We ran HSE06-D3//r2SCAN+rVV10 on Ru(EtCp)2 adsorbed on Ge(100)-(2×1), with one OH and one H on each dimer, and every OH on the same side of the row (coverage 0.78 per nm², intact) (remark: not checked against measurements) and found that its adsorption energy, negative when adsorption is favourable is -0.94 eV.

We ran rev-vdW-DF2 on Si<sub>2</sub>H<sub>6</sub>* on TaSi<sub>2</sub>(10-12) (Si-terminated) with 9.2 Cl per nm² pre-adsorbed (1.53 nm² cell) (remark: this method missed its lab check on clean surfaces; the surface itself rearranges; the layer rearranges into a lower form than its reference; it may split as it lands; may include a further rebuilding of the surface; the layer is metastable) and found that its surface binding energy of the adsorbate, E<sub>b</sub> (negative if bound) is -0.28 eV.

We ran ωB97M-V//r2SCAN+rVV10 on OH adsorbed on GaAs(110), with one OH on each top Ga and one H on each top As (coverage 0.74 per nm², intact) (remark: not checked against measurements; the surface is metastable, as it has a lower form; at best metastable, as a reacted form is lower in r2SCAN+rVV10; a bond of the surface opens) and found that its adsorption energy, negative when adsorption is favourable is -1.66 eV.

When SiH3(NMe2) adsorbed on bare RuO2(110) (coverage 0.85 per nm², intact) is calculated with vdW-DF2 (remark: the same calculation in r2SCAN+rVV10 missed its lab check; at best metastable, as a reacted form is lower in r2SCAN+rVV10), the adsorption energy, negative when adsorption is favourable is -1.45 eV.

When atomic Cl on IrSi(011) (axes b < a < c, Si-terminated) already carrying 7.6 Cl per square nanometre (1.57 nm² cell) is calculated with optB88-vdW//rev-vdW-DF2 (remark: the same calculation in rev-vdW-DF2 missed its lab check on clean surfaces; the layer rearranges into a higher form than its reference, and a lower one may exist), the surface binding energy of the adsorbate, E<sub>b</sub> (negative if bound) is -2.46 eV and the adsorption energy difference from the bare surface (positive if weaker) is 1.15 eV.

We ran HSE06-D3//r2SCAN+rVV10 on pyridine adsorbed on α-cristobalite SiO2(101) with 4.9 NH2 per nm² (coverage 0.61 per nm², intact) (remark: not checked against measurements; the surface is metastable, as it has a lower form) and found that its adsorption energy, negative when adsorption is favourable is -0.59 eV.

We ran RPBE-D3//r2SCAN+rVV10 on pyridine adsorbed on fluorinated hexagonal La2O3(0001), with 15.0 F per nm² (coverage 0.83 per nm², intact) (remark: not checked against measurements; one of several forms of this termination; the surface is metastable, as it has a lower form) and found that its adsorption energy, negative when adsorption is favourable is -0.91 eV.

We ran RPBE-D3//r2SCAN+rVV10 on SiHCl<sub>3</sub> on fluorinated bixbyite In<sub>2</sub>O<sub>3</sub>(111) (3.4 bridging F/nm²) (coverage 0.56 per nm², intact) (remark: not checked against measurements; at best metastable, as a reacted form is lower in r2SCAN+rVV10) and found that its adsorption energy, negative when adsorption is favourable is -0.34 eV.

We ran rev-vdW-DF2 on atomic I adsorbed on Si-terminated CoSi2(111) precovered with 0.7 iPr-dad per nm² (1.49 nm² cell, iPr-dad: 1,4-diisopropyl-1,4-diazabutadiene) (remark: this method missed its lab check on clean surfaces) and found that its surface binding energy of the adsorbate, E<sub>b</sub> (negative if bound) is -2.59 eV.

We ran HSE06-D3//r2SCAN+rVV10 on acetylacetone (enol) adsorbed on β-Si3N4(0001) with 6.0 Si-H and 6.0 NH per nm² (coverage 0.67 per nm², intact) (remark: not checked against measurements) and found that its adsorption energy, negative when adsorption is favourable is -0.64 eV.

When ZrCl<sub>4</sub> on clean tetragonal SrTiO<sub>3</sub>(001) with an outermost SrO layer (coverage 0.83 per nm², intact) is calculated with rev-vdW-DF2//r2SCAN+rVV10 (remark: not checked against measurements; the real surface's reconstruction is left out; a bond of the surface opens), the adsorption energy, negative when adsorption is favourable is -4.18 eV.

When SiH2Cl2 adsorbed on Si-terminated NbSi2(10-12) precovered with 6.5 Br per nm² (1.53 nm² cell) is calculated with rev-vdW-DF2 (remark: this method missed its lab check on clean surfaces; the surface itself rearranges; an adsorbed state may be short-lived), the surface binding energy of the adsorbate, E<sub>b</sub> (negative if bound) is -0.34 eV.

We ran r2SCAN+rVV10//rev-vdW-DF2 on MoOF4 adsorbed on Mo(110) precovered with 10.7 F per nm² (1.12 nm² cell) (remark: the same calculation in rev-vdW-DF2 missed its lab check on clean surfaces; the layer rearranges into a higher form than its reference, and a lower one may exist; an adsorbed state may be short-lived; the layer has a lower arrangement that the search missed) and found that its surface binding energy of the adsorbate, E<sub>b</sub> (negative if bound) is -2.99 eV.

We ran r2SCAN+rVV10//rev-vdW-DF2 on H<sub>2</sub> on Al-terminated γ-TiAl(110) with 11.0 Cl nm⁻² preadsorbed (1.37 nm² cell) (remark: the same calculation in rev-vdW-DF2 missed its lab check on clean surfaces; the surface itself rearranges; the layer rearranges into a lower form than its reference; may include a further rebuilding of the surface; the layer is metastable; the slab's lower magnetic state isn't used) and found that its surface binding energy of the adsorbate, E<sub>b</sub> (negative if bound) is -0.05 eV and its adsorption energy difference from the bare surface (positive if weaker) is -0.01 eV.

When GeH<sub>4</sub> adsorption on chlorinated rutile-phase TiO<sub>2</sub>(110) (2.6 Cl_t and 2.6 Cl_br per nm²) (coverage 0.87 per nm², intact) is calculated with ωB97M-V//r2SCAN+rVV10 (remark: not checked against measurements; depends on the slab's thickness; at best metastable, as a reacted form is lower in r2SCAN+rVV10), the adsorption energy, negative when adsorption is favourable is -0.64 eV.

When the ring species CH(SiI<sub>3</sub>)CHCHCHCH adsorbed on HfSi(210) with Si as the outermost layer (b axis shortest, a axis longest) is calculated with optB88-vdW//rev-vdW-DF2 (remark: the same calculation in rev-vdW-DF2 missed its lab check), the surface binding energy of the adsorbate, E<sub>b</sub> (negative if bound) is -2.69 eV and the formation energy referenced to gas-phase HI, SiH<sub>4</sub>, CH<sub>4</sub> and H<sub>2</sub> is 1.03 eV.

When the CHCCCH adsorbate on the Al/Ru-terminated RuAl(110) facet is calculated with optB88-vdW//rev-vdW-DF2 (remark: the same calculation in rev-vdW-DF2 missed its lab check), the surface binding energy of the adsorbate, E<sub>b</sub> (negative if bound) is -3.83 eV and the formation energy with CH<sub>4</sub>(g) and H<sub>2</sub>(g) as reference states is 4.88 eV.

When H<sub>2</sub> adsorbed on the (111) face of iridium already covered with 2.5 cyclopentadienyl ligands per square nanometer (1.61 nm² cell) is calculated with r2SCAN+rVV10//rev-vdW-DF2 (remark: the same calculation in rev-vdW-DF2 missed its lab check on clean surfaces), the surface binding energy of the adsorbate, E<sub>b</sub> (negative if bound) is -0.11 eV.

When Ru(cymene)(tmm) adsorbed on Ru(0001) precovered with 7.5 NH per nm² (1.59 nm² cell, cymene: p-cymene, tmm: trimethylenemethane) is calculated with r2SCAN+rVV10//rev-vdW-DF2 (remark: the same calculation in rev-vdW-DF2 missed its lab check on clean surfaces; the layer has a lower arrangement that the search missed), the surface binding energy of the adsorbate, E<sub>b</sub> (negative if bound) is -1.19 eV.

When BCl<sub>3</sub> adsorbed on GaN(10-10) carrying a single NH<sub>2</sub> on every top-layer Ga and a single H on every top-layer N (coverage 1.01 per nm², intact) is calculated with RPBE-D3//r2SCAN+rVV10 (remark: not checked against measurements), the adsorption energy, negative when adsorption is favourable is -1.82 eV.

When the TiCl<sub>4</sub> adsorbate on a C54-type TiSi<sub>2</sub>(111) slab with Si termination and 8.8 preadsorbed CH<sub>3</sub> per nm² (1.36 nm² cell) is calculated with optB88-vdW//rev-vdW-DF2 (remark: the same calculation in rev-vdW-DF2 missed its lab check on clean surfaces; the surface itself rearranges; an adsorbed state may be short-lived; may include a further rebuilding of the surface), the surface binding energy of the adsorbate, E<sub>b</sub> (negative if bound) is -0.68 eV.

When atomic I adsorbed on Si-terminated tetragonal MoSi2(112) precovered with 3.6 (Cp) per nm² (1.65 nm² cell) is calculated with r2SCAN+rVV10//rev-vdW-DF2 (remark: the same calculation in rev-vdW-DF2 missed its lab check on clean surfaces; the search may have missed a lower arrangement of the layer), the surface binding energy of the adsorbate, E<sub>b</sub> (negative if bound) is -2.16 eV.

We ran ωB97M-V//r2SCAN+rVV10 on CH4 adsorbed on chlorinated α-Al2O3(0001), with 5.1 terminal Cl and 5.1 bridging OH per nm² (coverage 0.73 per nm², intact) (remark: not checked against measurements) and found that its adsorption energy, negative when adsorption is favourable is -0.09 eV.

When EtSH adsorbed on Si(111), with one F on each top Si atom (coverage 0.87 per nm², intact) is calculated with rev-vdW-DF2//r2SCAN+rVV10 (remark: not checked against measurements; an idealized termination), the adsorption energy, negative when adsorption is favourable is -0.29 eV.

We ran r2SCAN+rVV10 on aniline adsorbed on diamond(111), with one H on each top C atom (coverage 1.14 per nm², intact) (remark: not checked against measurements) and found that its adsorption energy, negative when adsorption is favourable is -0.54 eV.

When Al(CH3)3 adsorbed on Al/Cu-terminated η2-CuAl(001) (axes b < c < a) is calculated with rev-vdW-DF2 (remark: this method missed its lab check), the surface binding energy of the adsorbate, E<sub>b</sub> (negative if bound) is -1.25 eV and the reaction energy of formation from solid aluminum, gaseous CH<sub>4</sub> and gaseous H<sub>2</sub> is 0.75 eV.

When adsorbed acacH (enol) on the bare IrO<sub>2</sub>(110) surface (coverage 0.83 per nm², intact) is calculated with vdW-DF2 (remark: the same calculation in r2SCAN+rVV10 missed its lab check; the thin slab distorts; at best metastable, as a reacted form is lower in r2SCAN+rVV10), the adsorption energy, negative when adsorption is favourable is -2.20 eV.

When CH<sub>2</sub>CCHNCH<sub>2</sub> on θ-CuAl<sub>2</sub>(101), Al/Cu termination is calculated with RPBE//rev-vdW-DF2 (remark: the same calculation in rev-vdW-DF2 missed its lab check), the surface binding energy of the adsorbate, E<sub>b</sub> (negative if bound) is -1.44 eV and the ΔE<sub>form</sub> with CH<sub>4</sub>, NH<sub>3</sub> and H<sub>2</sub> gases as the energy reference is 6.45 eV.

We ran rev-vdW-DF2 on Hacac on Rh(100) (Hacac: acetylacetone (enol)) (remark: this method missed its lab check) and found that its surface binding energy of the adsorbate, E<sub>b</sub> (negative if bound) is -2.13 eV and its ΔE<sub>form</sub> with CH<sub>4</sub>, H<sub>2</sub>O and H<sub>2</sub> gases as the energy reference is 3.17 eV.

When hexafluorobutadiene adsorbed on 4H-SiC(0001), with one H on each top Si atom (coverage 1.02 per nm², intact) is calculated with ωB97M-V//r2SCAN+rVV10 (remark: not checked against measurements), the adsorption energy, negative when adsorption is favourable is -0.35 eV.

We ran r2SCAN+rVV10 on BF3 adsorbed on bare Pd(111) (coverage 0.95 per nm², intact) (remark: this method missed its lab check) and found that its adsorption energy, negative when adsorption is favourable is -0.37 eV.

We ran rev-vdW-DF2 on SiMe4 adsorbed on bare Cu(100) (coverage 0.99 per nm², intact) (remark: the same calculation in r2SCAN+rVV10 missed its lab check) and found that its adsorption energy, negative when adsorption is favourable is -0.39 eV.